NaCuAl2O4 [R-3m], 2 + 2 superlattice
functional: HSE06
median of the optical transition energies: 13.32 eV

RbLiO [F-43m]
functional: PBEsol
median of the optical transition energies: 6.267 eV

NaAgGa2O4 [R-3m, #166], m/n superlattice, m = 2, n = 2
functional: PBEsol
median of the optical transition energies: 5.314 eV

KNaCs2Se2 [P4mm, #99]
functional: LDA
median of the optical transition energies: 4.276 eV
hole effective mass (harmonic mean over directions): 1.369 mₑ

RbNa2OCl [P4/mbm]
functional: RS-DDH
median of the optical transition energies: 11.45 eV

Sr3Sc2O5Te [P4/mmm]
functional: r2SCAN
median of the optical transition energies: 6.836 eV

InSb2O4Br [P4/mmm]
functional: r2SCAN+D4
median of the optical transition energies: 6.019 eV